[hybrid DFT (HSE06)] ordered Ga0.875Al0.125N (space group R3m): calculated band gap = 3.19 eV
[DFT (r2SCAN)] O8Pb4SiSn2 (space group I-4m2): energy of formation = -1.64 eV per atom
[DFT (r2SCAN)] NiAgIn4 (space group P4/mmm): lowest optical phonon at the zone centre (negative if imaginary) = 71.33 cm⁻¹
[DFT (LDA)] CGe3Si2 (space group I-4m2): density of states within about 0.2 eV of the Fermi level = 0.054 states/eV per atom, shear modulus (Hill average) = 65.02 GPa, Young's modulus (Hill average) = 159.6 GPa, elastic constant C11 = 182.1 GPa, elastic constant C12 = 41.92 GPa, elastic constant C13 = 63.28 GPa